PBEsol predicts that tetragonal ordered Sn<sub>0.75</sub>Si<sub>0.125</sub>Ge<sub>0.125</sub> (P-4m2, #115) (1/1 superlattice) has an elastic tensor component C<sub>33</sub> of 73.48 GPa, an elastic tensor component C<sub>44</sub> of 31.69 GPa, a VRH Poisson's ratio of 0.273, a hardness (Vickers, empirical estimate) of 3.885 GPa, a longitudinal acoustic velocity (polycrystalline average) of 3.903 km/s and an isotropic aggregate V<sub>S</sub> of 2.181 km/s.